We ran OFR2 on YRhC2 (Amm2) (uniaxial [010] strain of +1%) (remark: doubtful) and found that its mean carrier speed at the Fermi energy is 3.498 10⁵ m/s.

When In4N3As (Pmm2) is calculated with PBEsol (remark: doubtful), the total EPC strength λ is 0.544 and the mean free path le of conduction electrons at 300 K is 7.579 nm.